1. Lu-doped m-Hf0.5Zr0.5O2 (P21/c), 18.8 cat% Lu, with 4.69% compensating O vacancies, fully relaxed Hf13Zr13Lu6O61 supercell, one special quasi-random structure: GGA-PBEsol (remark: not checked against measurements; the monoclinic phase is strongly distorted) shortest edge of the pseudocubic cell 5.172 Å, middle edge of the pseudocubic cell 5.182 Å, longest edge of the pseudocubic cell 5.311 Å